Crystal  Case  Method  Remark  Ti 2p3/2 CLS relative to the substrate component [eV]  Initial-state contribution to the substrate-referenced titanium 2p3/2 binding-energy shift [eV]  Ti 2p3/2 final-state shift vs. the substrate line [eV]
bare TiN(100)  surface Ti atom (bonded to 5 N, and to Si of the adsorbate; 0.1 Å below the adsorbate-free surface's top heavy atom) beside reacted SiCl4 (split into Cl3Si (on Ti) and Cl (on Ti)), coverage 0.86 per nm²  r²SCAN ΔSCF on r²SCAN+rVV10 geometries  its lab check passed, but had no case like this; other products may be lower  0.04  0.02  0.02